Formula; Space group; System; Method; Remark; Result
hexagonal boron nitride; -; (Mg_B–Mg_B) defect complex, at the measured lattice, charge 0, atom: Mg with 5 N at 1.95 to 2.43 Å and 2 B at 2.34 to 2.43 Å, part of the defect; r2SCAN ΔSCF; "such values missed their lab check, which had only other elements; the frozen core may make Mg's shifts 10 to 20% too large"; "Mg 2p core-level binding energy shift relative to substitutional Mg on the B site in charge state -1 2.80 eV; initial-state contribution to the Mg 2p core-level shift relative to substitutional Mg on the B site in charge state -1 2.76 eV; final-state relaxation contribution to the Mg 2p BE shift (reference: Mg on the B sublattice at charge -1) 0.04 eV"
cubic magnesium monoxide (MgO); Fm-3m; (V_O–Li_Mg) defect complex, charge +1, atom: Mg with 5 O at 1.96 to 2.07 Å, 2.3 Å from the defect; HSE06 ΔSCF on r2SCAN geometries; "such values missed their lab check, which had only other elements; the frozen core may make Mg's shifts 10 to 20% too large"; Mg 2p core-level binding energy shift from the defect-free crystal 0.74 eV
α-Al2O3; R-3c; Mg on Al's site next to N on O's site, charge +2, atom: Mg with 5 O at 1.87 to 2.13 Å and 1 N at 2.13 Å, part of the defect; PBEsol ΔSCF on r2SCAN geometries; "such values missed their lab check, which had only other elements; the frozen core may make Mg's shifts 10 to 20% too large"; Mg 2p core-level binding energy shift relative to substitutional Mg on the Al site in charge state -1 1.73 eV